| crystal | symmetry | system | functional | remark | E_ads(dissociated CO2, adjacent fragments, r2SCAN) [eV] |
|---|---|---|---|---|---|
| Ca2Ni21B6 | Fm-3m | (100) surface | r²SCAN | on (100), next to Ca and Ni | -2.35 |